Simulation summary

crystal, symmetry, method, vibrational frequency with the highest IR intensity [cm-1], intensity of the strongest IR band [km/mol], total infrared absorption intensity [km/mol], highest polar longitudinal optical phonon frequency [cm-1]
SrBiO3, No. 12, DFT-r2SCAN, 436, 886, 5136, 562
CsPrS2, No. 166, r2SCAN+rVV10 and r2SCAN, 163, 1249, 1583, 280
YSb3S6, No. 11, r2SCAN+rVV10 and r2SCAN, 179, 1414, 6022, 361
BTe, No. 166, r2SCAN+rVV10 and r2SCAN, 487, 64.8, 65.1, 521
Cs4KLiGa2F12, R-3m, DFT-r2SCAN, 481, 1147, 3829, 567
YMgAlS4, No. 74, DFT-r2SCAN, 367, 875, 4280, 457
olivine-type calcium thiosilicate, -, DFT-r2SCAN, 531, 550, 2972, 575
CaAu2S2, No. 141, DFT-r2SCAN, 158, 387, 1214, 378
K2Be2Si6O15, No. 36, DFT-r2SCAN, 1042, 2648, 18523, 1252
Ca2ZnMoN4, No. 31, DFT-r2SCAN, 615, 2536, 8710, 900
CrSnSbO6, No. 102, r2SCAN+U and HSE06, 491, 2394, 7183, 785
SrYAgSeS2, Cmcm, DFT-r2SCAN, 161, 787, 1987, 287